Relaxed structures from a DFT study of these cases:
- an O vacancy with added H and F near the interface of monoclinic HfO2(001) on amorphous SiO2
- an O vacancy near the interface of monoclinic HfO2(001) on amorphous SiO2

They can include metastable forms and reference structures, such as a clean host or a free molecule. Learned potentials proposed many of the starting structures, and made any amorphous part.

A periodic cell (FHHf50O177Si39), relaxed in r2SCAN:
268
Lattice="11.4649 0 0 0.1224 11.5557 0 0 0 26.6217" pbc="T T T"
O 10.509 1.838 0.123
O 0.527 4.089 0.076
O 2.904 8.646 0.118
O 7.951 8.822 0.101
O 3.467 11.333 0.085
O 1.186 6.74 0.226
O 6.213 4.165 0.299
O 2.815 2.311 0.521
O 9.653 5.333 0.505
O 0.615 9.328 0.537
O 7.483 0.241 0.672
Hf 5.706 11.41 0.694
O 5.469 7.001 0.817
Hf 3.551 6.786 1.008
Hf 10.017 9.034 0.984
Hf 0.81 2.257 1.23
Hf 7.805 4.506 1.255
Hf 9.158 0.801 1.428
Hf 4.779 3.203 1.38
Hf 0.159 5.602 1.595
Hf 2.447 10.125 1.559
Hf 6.854 7.996 1.686
O 1.222 0.335 1.773
O 8.348 2.701 1.819
O 3.651 4.888 1.754
O 5.884 9.733 1.888
O 10.655 7.37 2.002
O 5.529 1.472 2.373
O 10.174 10.711 2.415
O 7.799 6.186 2.478
O 0.962 3.799 2.552
O 3.34 8.39 2.591
O 8.648 8.702 2.728
O 10.858 1.783 2.751
O 6.339 4.051 2.824
O 1.748 6.308 2.795
O 3.912 11.005 2.768
O 8.217 0.604 3.343
O 3.614 2.883 3.251
O 10.39 5.154 3.263
O 1.302 9.775 3.289
O 5.964 7.625 3.534
Hf 0.262 0.037 3.659
Hf 7.2 2.338 3.705
Hf 2.682 4.643 3.693
Hf 9.538 7.005 3.722
Hf 4.892 9.386 3.755
Hf 4.036 1.082 4.04
Hf 1.829 7.965 4.134
Hf 8.715 10.323 4.115
Hf 10.917 3.381 4.173
Hf 6.382 5.712 4.182
O 1.992 0.839 4.396
O 6.7 10.101 4.449
O 8.909 3.122 4.491
O 4.376 5.456 4.456
O 11.28 7.607 4.552
O 5.94 1.343 5.062
O 1.374 3.681 5.097
O 8.287 5.959 5.133
O 10.605 10.587 5.05
O 3.709 8.289 5.172
O 11.201 1.501 5.331
O 4.417 10.765 5.349
O 6.651 3.817 5.381
O 2.121 6.133 5.397
O 8.999 8.422 5.374
O 3.666 2.057 5.931
O 1.424 9.005 5.929
O 10.572 4.362 6.042
O 8.347 11.234 6.009
O 6.023 6.607 6.074
Hf 1.657 1.782 6.273
Hf 10.903 8.688 6.33
Hf 6.333 11.009 6.308
Hf 8.535 4.066 6.38
Hf 3.995 6.416 6.363
Hf 9.955 0.47 6.713
Hf 5.407 2.781 6.736
Hf 3.159 9.707 6.748
Hf 0.843 5.154 6.774
Hf 7.766 7.38 6.792
O 8.889 2.177 7.024
O 2.164 11.481 7.024
O 4.393 4.557 7.091
O 6.745 9.149 7.081
O 11.364 6.933 7.215
O 10.948 10.317 7.646
O 6.285 1.074 7.701
O 1.706 3.415 7.691
O 8.663 5.7 7.776
O 4.069 8.012 7.777
O 0.146 1.362 7.918
O 4.836 10.573 7.934
O 7.053 3.685 7.983
O 2.525 6.007 8.008
O 9.404 8.253 8.057
O 2.077 9.364 8.533
O 4.357 2.49 8.57
O 9.058 0.204 8.675
O 11.441 4.938 8.708
O 6.736 7.102 8.684
Hf 3.39 4.275 8.922
Hf 5.74 8.864 8.924
Hf 1.097 11.156 8.869
Hf 8.047 1.931 8.998
Hf 10.317 6.611 9.092
Hf 4.805 0.645 9.277
Hf 0.176 3.004 9.268
O 9.632 3.142 9.348
Hf 7.202 5.259 9.393
Hf 2.551 7.605 9.44
Hf 9.465 9.86 9.404
O 2.752 0.333 9.625
O 7.44 9.64 9.71
O 5.148 5.003 9.775
O 0.585 7.272 9.98
O 11.335 10.177 10.211
O 6.643 0.855 10.295
O 2.116 3.203 10.272
O 9.02 5.588 10.412
O 4.481 7.813 10.416
O 0.465 1.131 10.495
O 5.163 10.264 10.523
O 7.329 3.441 10.55
O 2.871 5.645 10.586
O 9.778 8.065 10.814
O 4.389 1.602 11.101
O 2.205 8.909 11.144
O 9.022 10.849 11.248
Hf 2.387 1.388 11.34
O 11.313 3.788 11.254
Hf 9.251 3.672 11.482
O 6.77 6.159 11.497
Hf 4.806 5.907 11.574
Hf 7.077 10.484 11.632
Hf 10.425 0.426 11.742
Hf 6.299 2.212 11.83
Hf 0.215 8.408 11.768
Hf 3.966 9.363 11.889
Hf 1.578 4.639 11.965
F 2.925 11.124 12.199
O 5.129 3.927 12.432
Hf 8.462 7.051 12.35
O 7.423 8.742 12.358
O 1.55 6.874 12.528
O 11.278 10.222 12.681
O 2.597 2.921 12.79
O 7.199 0.609 12.999
O 9.43 5.034 13.016
O 4.097 7.631 12.986
O 7.852 2.98 13.057
O 5.301 10.595 13.095
O 0.784 0.706 13.205
O 3.343 5.301 13.215
O 10.569 7.198 13.231
O 9.774 1.214 13.491
Si 4.047 3.263 13.494
O 4.943 1.788 13.568
O 0.521 4.821 13.607
Si 2.793 6.799 13.562
H 0.774 1.447 13.828
Si 8.264 1.597 13.83
Si 10.645 5.653 13.913
O 1.563 9.412 14.06
Si 4.94 0.226 14.188
Si 0.487 10.753 14.156
O 8.024 6.884 14.315
O 3.444 0.069 14.732
O 3.823 3.529 15.037
O 10.555 10.401 14.971
O 2.451 7.197 15.086
O 7.937 1.708 15.417
O 5.874 0.214 15.496
O 10.507 5.447 15.52
Si 1.818 8.638 15.496
O 1.193 11.481 15.538
Si 8.103 7.299 15.856
Si 2.699 11.182 16.015
O 9.179 8.491 16.068
O 0.402 8.531 16.238
Si 10.475 9.406 16.228
Si 6.647 1.358 16.35
O 2.855 9.581 16.3
O 6.655 7.763 16.386
Si 4.385 3.579 16.539
O 5.743 2.69 16.606
O 4.575 5.149 16.838
O 8.557 6.149 16.943
Si 10.061 5.578 17.076
O 3.085 0.392 17.323
O 3.221 3.013 17.503
O 4.399 7.706 17.591
O 10.368 10.226 17.603
Si 5.926 8.263 17.724
O 7.024 0.73 17.783
O 11.133 6.576 17.791
O 6.184 9.847 17.822
Si 3.934 6.184 17.913
O 2.325 6.091 17.952
O 10.065 4.291 18.104
Si 2.856 1.656 18.297
Si 6.915 10.974 18.725
O 1.317 1.651 18.758
Si 0.947 6.354 18.763
O 6.466 7.644 19.136
Si 9.99 10.5 19.135
O 4.619 5.751 19.318
O 8.374 10.549 19.302
O 3.888 1.548 19.516
O 10.578 0.324 19.569
Si 10.64 4.243 19.652
O 0.575 5.07 19.678
O 1.177 7.66 19.664
O 5.878 11.245 19.935
Si 0.253 1.391 19.954
Si 5.914 6.417 20.029
O 10.626 9.334 20.07
O 10.922 2.762 20.194
O 7.134 5.388 20.234
O 1.73 10.066 20.484
Si 4.726 0.724 20.619
Si 0.63 8.861 20.566
O 9.618 4.892 20.727
O 1.097 0.93 21.273
O 5.692 1.759 21.384
Si 8.175 5.006 21.416
O 5.373 6.844 21.504
O 3.727 11.528 21.544
Si 2.137 11.179 21.611
O 7.657 3.576 22.04
O 5.132 4.214 22.011
O 0.528 8.404 22.118
Si 6.156 2.991 22.298
Si 4.985 5.721 22.602
O 8.2 6.19 22.554
O 1.714 10.549 23.06
O 3.51 5.859 23.183
Si 0.741 9.283 23.455
O 6.034 2.414 23.819
O 5.994 5.85 23.861
Si 7.4 6.614 23.92
O 10.776 9.783 23.991
O 7.132 8.178 24.222
O 10.153 0.69 24.337
O 11.194 3.001 24.44
O 1.76 4.572 24.417
O 8.288 10.424 24.512
O 3.537 1.442 24.59
Si 3.24 5.151 24.622
O 1.353 8.371 24.631
O 10.793 5.549 24.758
Si 9.817 10.763 24.821
Si 4.836 2.414 24.886
O 4.216 3.894 24.959
Si 0.347 4.353 25.083
Si 11.095 1.617 25.219
O 8.217 6.036 25.197
Si 7.284 9.406 25.289
O 1.142 1.1 25.675
Si 9.724 6.245 25.748
O 5.96 10.198 25.727
O 3.453 6.193 25.778
Si 2.775 1.108 25.983
O 10.168 7.753 26.005
Si 1.402 8.222 26.228
O 5.266 1.823 26.356
O 9.987 10.776 26.438

A periodic cell (FHHf50O177Si39), relaxed in r2SCAN:
268
Lattice="11.4649 0 0 0.1224 11.5557 0 0 0 26.6217" pbc="T T T"
O 0.519 4.077 0.046
O 10.483 1.829 0.097
O 2.868 8.641 0.084
O 7.924 8.842 0.114
O 3.437 11.318 0.085
O 1.161 6.729 0.198
O 6.13 4.164 0.288
O 2.762 2.293 0.498
O 9.63 5.291 0.529
O 0.574 9.306 0.504
O 7.436 0.246 0.62
O 5.45 7.012 0.742
Hf 5.66 11.403 0.696
Hf 3.541 6.779 0.943
Hf 9.982 9.013 0.976
Hf 0.767 2.226 1.218
Hf 7.739 4.487 1.23
Hf 9.108 0.782 1.398
Hf 4.708 3.192 1.379
Hf 2.392 10.091 1.548
Hf 0.121 5.579 1.582
O 3.595 4.899 1.745
Hf 6.811 7.983 1.679
O 1.181 0.309 1.773
O 8.29 2.682 1.795
O 5.842 9.722 1.888
O 10.62 7.351 2
O 5.456 1.442 2.353
O 10.116 10.682 2.393
O 0.898 3.765 2.539
O 7.734 6.156 2.457
O 3.276 8.344 2.563
O 10.8 1.738 2.735
O 8.602 8.66 2.724
O 6.275 4.014 2.807
O 1.658 6.263 2.828
O 3.846 10.957 2.772
O 3.518 2.842 3.213
O 10.317 5.111 3.229
O 8.129 0.552 3.281
O 1.232 9.725 3.267
O 5.87 7.568 3.492
Hf 7.125 2.288 3.678
Hf 2.602 4.609 3.699
Hf 9.484 6.963 3.712
Hf 4.823 9.341 3.75
Hf 0.318 11.549 3.654
Hf 3.955 1.048 4.023
Hf 1.762 7.925 4.133
Hf 8.652 10.295 4.098
Hf 10.846 3.345 4.152
Hf 6.303 5.675 4.166
O 1.922 0.758 4.416
O 8.841 3.033 4.491
O 4.306 5.372 4.476
O 6.64 10.018 4.452
O 11.218 7.544 4.568
O 5.846 1.299 5.019
O 10.534 10.541 5.042
O 1.296 3.625 5.099
O 8.205 5.917 5.108
O 3.64 8.232 5.161
O 11.141 1.462 5.333
O 6.581 3.761 5.361
O 2.053 6.066 5.428
O 8.939 8.371 5.378
O 4.357 10.709 5.354
O 3.57 2.048 5.88
O 1.355 8.968 5.923
O 8.264 11.284 5.927
O 10.483 4.378 5.955
O 5.945 6.563 6.053
Hf 1.58 1.719 6.288
Hf 8.458 4.044 6.334
Hf 10.84 8.603 6.348
Hf 6.265 10.944 6.3
Hf 3.921 6.33 6.383
Hf 9.889 0.411 6.711
Hf 5.304 2.719 6.705
Hf 0.753 5.048 6.788
Hf 7.69 7.321 6.792
Hf 3.107 9.628 6.755
O 8.965 2.24 7.116
O 6.693 9.092 7.089
O 2.156 11.435 7.071
O 4.337 4.507 7.155
O 11.315 6.848 7.248
O 6.182 1.03 7.633
O 10.884 10.26 7.64
O 1.633 3.341 7.718
O 8.576 5.631 7.762
O 3.991 7.92 7.774
O 0.095 1.273 7.943
O 6.95 3.621 7.95
O 4.775 10.487 7.947
O 9.341 8.177 8.041
O 2.425 5.893 8.066
O 8.848 0.092 8.508
O 4.224 2.37 8.515
O 1.991 9.254 8.519
O 11.139 4.702 8.63
O 6.655 6.995 8.692
Hf 7.903 1.911 8.907
Hf 5.69 8.776 8.947
Hf 1.071 11.081 8.875
Hf 3.31 4.155 8.977
Hf 10.205 6.504 9.08
Hf 4.713 0.562 9.3
Hf 9.365 9.848 9.345
Hf 0.112 2.878 9.372
Hf 7.103 5.136 9.426
Hf 2.466 7.499 9.43
O 2.709 0.134 9.746
O 7.391 9.53 9.694
O 9.645 2.397 9.914
O 5.083 4.834 9.88
O 0.508 7.105 9.948
O 6.66 0.772 10.13
O 11.261 10.086 10.208
O 1.998 3.086 10.32
O 8.953 5.361 10.383
O 4.376 7.714 10.416
O 0.46 0.97 10.515
O 7.328 3.272 10.528
O 5.111 10.182 10.533
O 2.81 5.53 10.667
O 9.645 7.921 10.772
O 4.269 1.662 11.031
O 2.102 8.893 11.143
O 8.996 10.986 11.099
O 11.251 3.859 11.273
Hf 2.316 1.271 11.443
Hf 7.032 10.634 11.538
Hf 9.176 3.634 11.599
O 6.691 6.118 11.568
Hf 4.73 5.741 11.673
Hf 11.532 8.243 11.736
Hf 6.166 1.973 11.833
Hf 3.865 9.252 11.821
Hf 10.754 11.538 11.818
Hf 1.524 4.563 12.071
Hf 8.327 7.131 12.397
O 7.351 8.81 12.43
F 3.28 11.139 12.406
O 5.03 3.776 12.547
O 1.476 6.893 12.584
O 11.018 9.849 12.732
O 9.767 1.644 12.869
O 2.535 2.853 12.871
O 0.885 0.563 13.047
O 7.675 2.982 13.031
O 4.043 7.646 13.043
O 7.378 0.542 13.059
O 9.312 4.971 13.087
O 10.462 7.109 13.198
O 3.261 5.341 13.325
O 5.532 10.3 13.353
O 4.748 1.483 13.623
Si 4.002 3.028 13.561
Si 2.715 6.842 13.618
Si 8.364 1.674 13.71
O 0.439 4.817 13.677
H 6.121 9.58 13.692
Si 10.536 5.613 13.944
O 1.69 9.806 14.244
Si 5.082 0.055 14.381
O 8.088 6.986 14.397
Si 0.914 11.273 14.416
O 10.865 11.07 15.014
O 3.888 3.401 15.088
O 2.32 7.391 15.097
O 3.988 10.987 15.185
O 8.276 1.737 15.35
O 6.189 0.298 15.495
Si 1.624 8.792 15.533
O 8.967 9.203 15.541
O 10.363 5.417 15.552
O 1.583 0.428 15.666
Si 8.26 7.739 15.789
O 11.523 8.668 15.893
Si 10.382 9.837 15.97
Si 6.965 1.465 16.302
O 6.792 7.934 16.419
Si 2.9 11.126 16.359
O 6.052 2.809 16.463
Si 4.626 3.6 16.496
O 4.749 5.198 16.7
O 2.401 9.61 16.715
O 9.077 7.002 17.01
Si 10.268 5.909 17.086
O 10.29 10.399 17.468
O 3.397 0.341 17.619
O 3.59 3.002 17.572
O 0.196 6.597 17.551
O 4.59 7.748 17.637
O 7.235 0.855 17.776
Si 6.094 8.372 17.794
Si 4.226 6.179 17.889
O 6.321 9.963 17.875
O 2.654 6.011 18.124
O 10.017 4.757 18.244
Si 3.1 1.728 18.418
O 1.522 1.774 18.723
Si 7.055 11.12 18.744
Si 1.236 6.402 18.767
Si 10.101 10.621 19.047
O 5.043 5.667 19.186
O 6.659 7.745 19.193
O 8.503 10.694 19.355
O 10.764 0.413 19.453
O 1.386 7.758 19.614
O 4 1.743 19.739
Si 10.724 4.433 19.703
O 0.674 5.226 19.726
Si 0.399 1.516 19.869
O 10.79 9.407 19.873
O 5.973 11.388 19.913
O 11.023 2.88 19.999
Si 6.16 6.457 20.039
O 7.41 5.498 20.328
Si 0.763 8.953 20.48
O 1.842 10.173 20.457
Si 4.845 0.795 20.729
O 9.817 4.91 20.959
O 1.199 1.044 21.221
O 5.877 1.72 21.543
O 5.438 6.825 21.453
O 3.694 0.012 21.598
Si 8.342 5.053 21.573
Si 2.207 11.273 21.609
O 5.224 4.198 21.963
O 0.564 8.505 22.029
O 7.759 3.632 22.16
Si 6.262 3.026 22.388
Si 5.019 5.702 22.544
O 8.296 6.226 22.713
O 1.705 10.63 23.033
O 3.527 5.823 23.087
Si 0.74 9.341 23.404
O 5.987 5.83 23.835
O 6.064 2.513 23.92
O 10.76 9.803 23.938
Si 7.372 6.611 24.008
O 10.114 0.691 24.321
O 7.079 8.169 24.27
O 11.232 2.973 24.407
O 1.683 4.695 24.35
Si 3.198 5.18 24.549
O 8.262 10.405 24.495
O 3.529 1.427 24.579
O 1.326 8.404 24.585
O 10.677 5.484 24.752
Si 9.792 10.756 24.797
Si 4.798 2.438 24.903
O 4.112 3.89 24.926
Si 0.313 4.353 25.06
Si 11.082 1.599 25.198
O 8.114 6.021 25.328
Si 7.252 9.419 25.305
O 1.117 1.049 25.653
O 3.438 6.232 25.694
O 5.92 10.205 25.72
Si 9.665 6.206 25.78
Si 2.749 1.085 25.966
O 10.12 7.717 25.998
Si 1.369 8.212 26.186
O 5.203 1.83 26.37
O 9.962 10.757 26.414

A periodic cell (FHHf50O177Si39, charge +1, net moment 1 μB), relaxed in r2SCAN:
268
Lattice="11.4649 0 0 0.1224 11.5557 0 0 0 26.6217" pbc="T T T"
O 0.529 4.083 0.048
O 10.491 1.842 0.099
O 2.891 8.642 0.1
O 7.947 8.84 0.103
O 3.449 11.324 0.081
O 1.174 6.736 0.217
O 6.165 4.16 0.289
O 2.789 2.3 0.505
O 9.659 5.316 0.523
O 0.6 9.321 0.515
O 7.462 0.266 0.608
Hf 5.693 11.41 0.653
O 5.464 7.015 0.766
Hf 3.552 6.785 0.968
Hf 10.006 9.028 0.97
Hf 0.786 2.245 1.207
Hf 7.77 4.507 1.224
Hf 9.132 0.797 1.389
Hf 4.734 3.195 1.361
Hf 2.418 10.111 1.542
Hf 0.138 5.59 1.574
Hf 6.833 8.005 1.665
O 1.198 0.325 1.77
O 8.321 2.705 1.805
O 3.624 4.898 1.755
O 5.863 9.746 1.884
O 10.645 7.37 2.006
O 5.486 1.464 2.354
O 10.141 10.707 2.401
O 0.924 3.787 2.534
O 7.761 6.183 2.453
O 3.304 8.375 2.576
O 10.825 1.764 2.735
O 8.624 8.688 2.724
O 6.31 4.043 2.811
O 1.696 6.29 2.811
O 3.864 10.984 2.78
O 3.557 2.865 3.227
O 10.332 5.129 3.228
O 8.146 0.573 3.274
O 1.254 9.751 3.27
O 5.907 7.604 3.495
Hf 0.227 0.019 3.642
Hf 7.155 2.313 3.666
Hf 2.639 4.632 3.68
Hf 9.51 6.989 3.701
Hf 4.855 9.373 3.737
Hf 3.988 1.071 4.015
Hf 10.872 3.369 4.137
Hf 1.787 7.95 4.115
Hf 8.686 10.326 4.087
Hf 6.335 5.709 4.151
O 1.95 0.809 4.406
O 8.867 3.044 4.512
O 4.336 5.424 4.463
O 6.674 10.051 4.461
O 11.243 7.568 4.571
O 5.879 1.337 5.032
O 10.564 10.569 5.048
O 1.318 3.656 5.086
O 8.232 5.95 5.107
O 3.665 8.269 5.16
O 11.161 1.489 5.337
O 6.612 3.806 5.374
O 2.077 6.102 5.404
O 8.968 8.411 5.382
O 4.391 10.744 5.351
O 3.61 2.064 5.908
O 10.509 4.422 5.944
O 1.383 8.998 5.916
O 8.299 11.346 5.921
O 5.974 6.625 6.046
Hf 1.607 1.762 6.269
Hf 8.495 4.083 6.326
Hf 3.946 6.396 6.35
Hf 10.874 8.649 6.333
Hf 6.302 10.996 6.282
Hf 9.926 0.437 6.704
Hf 5.337 2.774 6.695
Hf 3.126 9.677 6.731
Hf 0.781 5.098 6.751
Hf 7.715 7.375 6.77
O 2.153 11.466 7.04
O 4.373 4.56 7.109
O 6.753 9.171 7.117
O 9.026 2.28 7.165
O 11.345 6.899 7.256
O 10.898 10.301 7.645
O 6.239 1.081 7.658
O 1.65 3.4 7.684
O 8.589 5.694 7.753
O 4.031 7.985 7.773
O 0.119 1.31 7.948
O 4.803 10.556 7.939
O 7.037 3.657 7.971
O 2.452 5.969 8.022
O 9.366 8.215 8.063
O 8.832 0.093 8.53
O 4.314 2.468 8.548
O 2.022 9.314 8.508
O 11.15 4.746 8.602
O 6.675 7.079 8.672
Hf 7.925 1.899 8.887
Hf 3.349 4.262 8.927
Hf 5.695 8.853 8.928
Hf 1.119 11.129 8.869
Hf 10.265 6.559 9.075
Hf 4.726 0.631 9.276
Hf 0.149 2.932 9.326
Hf 7.129 5.248 9.386
Hf 2.514 7.567 9.431
Hf 9.391 9.848 9.355
O 2.733 0.291 9.669
O 5.122 4.952 9.811
O 7.405 9.556 9.779
O 9.652 2.355 9.95
O 0.545 7.188 9.969
O 2.081 3.153 10.211
O 11.249 10.179 10.21
O 6.622 0.857 10.26
O 8.985 5.415 10.353
O 4.426 7.801 10.415
O 0.488 1.044 10.517
O 7.359 3.345 10.502
O 5.135 10.254 10.538
O 2.839 5.594 10.614
O 9.725 7.975 10.813
O 4.362 1.637 11.096
O 2.146 8.929 11.096
O 11.233 3.908 11.178
O 8.994 10.948 11.187
Hf 2.343 1.437 11.438
O 6.752 6.189 11.497
Hf 9.234 3.729 11.553
Hf 4.746 5.926 11.591
Hf 7.049 10.498 11.631
Hf 10.578 0.19 11.711
Hf 0.179 8.31 11.738
Hf 6.192 2.234 11.779
Hf 3.884 9.395 11.888
Hf 1.599 4.439 12.016
F 2.867 11.144 12.298
O 5.12 3.95 12.435
Hf 8.399 7.09 12.437
O 7.497 8.831 12.472
O 1.495 6.986 12.596
O 11.401 10.175 12.702
O 7.25 0.685 12.887
O 9.704 1.663 12.912
O 2.705 2.883 12.935
O 7.688 3.102 13.024
O 9.414 5.054 13.047
O 4.058 7.684 12.988
O 5.321 10.637 13.07
O 3.317 5.356 13.204
O 0.689 0.722 13.303
O 10.521 7.209 13.261
O 4.99 1.779 13.619
Si 4.149 3.264 13.573
O 0.502 4.814 13.6
Si 2.755 6.836 13.577
Si 8.264 1.73 13.679
H 0.64 1.503 13.874
Si 10.65 5.667 13.934
O 1.688 9.49 14.136
Si 5.003 0.209 14.23
Si 0.606 10.79 14.233
O 7.993 6.859 14.375
O 10.596 10.567 14.938
O 3.689 11.55 14.879
O 4.051 3.693 15.078
O 2.443 7.208 15.12
O 8.133 1.684 15.292
O 6.06 0.209 15.436
O 10.502 5.431 15.532
Si 1.825 8.647 15.549
O 1.291 11.511 15.619
Si 8.133 7.373 15.889
O 9.13 8.651 15.916
Si 2.771 11.144 16.145
O 0.337 8.586 16.152
Si 10.447 9.513 16.162
Si 6.848 1.347 16.282
O 6.682 7.771 16.443
O 2.825 9.54 16.45
O 5.956 2.686 16.551
Si 4.603 3.594 16.582
O 4.799 5.133 16.996
O 8.702 6.334 17.021
Si 10.154 5.636 17.11
O 3.164 0.34 17.455
O 3.411 2.955 17.457
O 10.344 10.296 17.548
O 7.226 0.711 17.708
O 11.329 6.563 17.739
O 4.469 7.706 17.676
Si 5.987 8.287 17.794
O 6.271 9.871 17.841
O 2.461 6.006 18.011
Si 4.063 6.168 18.012
O 10.09 4.374 18.162
Si 2.958 1.681 18.333
O 1.405 1.755 18.747
Si 7.025 11.01 18.712
Si 1.077 6.327 18.787
Si 10.069 10.529 19.113
O 6.547 7.692 19.206
O 8.459 10.582 19.345
O 4.711 5.789 19.443
O 10.702 0.331 19.528
O 3.945 1.63 19.59
Si 10.692 4.27 19.701
O 0.634 5.082 19.72
O 1.302 7.653 19.66
Si 0.345 1.426 19.936
O 5.96 11.339 19.878
O 10.732 9.326 19.973
Si 6.02 6.465 20.116
O 10.968 2.768 20.189
O 7.241 5.434 20.296
Si 0.719 8.864 20.531
O 1.815 10.071 20.468
Si 4.799 0.754 20.638
O 9.701 4.895 20.818
O 1.196 0.946 21.243
O 5.77 1.754 21.436
Si 8.25 5.01 21.491
O 3.81 11.511 21.538
O 5.485 6.881 21.595
Si 2.214 11.182 21.598
O 5.191 4.225 22.008
O 7.714 3.576 22.09
O 0.557 8.428 22.084
Si 6.208 3.004 22.333
Si 5.025 5.719 22.626
O 8.248 6.166 22.655
O 1.753 10.556 23.042
O 3.529 5.854 23.151
Si 0.765 9.297 23.428
O 6.043 2.445 23.856
O 5.995 5.805 23.92
Si 7.39 6.586 23.983
O 10.801 9.797 23.973
O 7.121 8.153 24.245
O 10.132 0.69 24.321
O 11.204 2.991 24.411
O 1.718 4.63 24.364
O 8.293 10.399 24.49
O 3.525 1.423 24.574
Si 3.214 5.157 24.584
O 1.352 8.367 24.608
O 10.737 5.524 24.75
Si 9.819 10.756 24.8
Si 4.811 2.416 24.877
O 4.153 3.879 24.945
Si 0.328 4.353 25.056
Si 11.083 1.613 25.195
O 8.168 6.022 25.296
Si 7.282 9.401 25.279
O 1.123 1.084 25.667
O 3.436 6.192 25.748
O 5.951 10.191 25.706
Si 9.704 6.228 25.767
Si 2.759 1.095 25.966
O 10.153 7.739 26.005
Si 1.39 8.214 26.204
O 5.228 1.82 26.35
O 9.979 10.772 26.423
